{"compound": "HfNI", "space_group": "R-3m", "system": "Y substituting for Hf, 1 in 8", "method": "PET-MAD-S 1.6+D3(BJ) (machine-learned potential)", "substitution energy [eV]": 0.03}
{"compound": "MgCdZnS3", "space_group": "P3m1", "system": "Te substituting for S (next to 3 Cd and 3 Zn), 1 in 12", "method": "DFT (PBE)", "remark": "doubtful: it includes the strain energy of another functional's geometry", "substitution energy [eV]": 1.17}
{"compound": "layered hexagonal aluminum nitride", "space_group": "P63/mmc", "system": "N-site S, sublattice concentration 1/24", "method": "r2SCAN meta-GGA", "remark": "doubtful", "substitution energy [eV]": 6.50}
{"compound": "CoNiSi3Ti", "space_group": "R3m", "system": "Ti-site Mo, -1% biaxial strain in the (0001) plane (indexed on the ordered cell), 1 in 4", "method": "LAK", "remark": "doubtful: it includes the strain energy of another functional's geometry", "substitution energy [eV]": 0.41}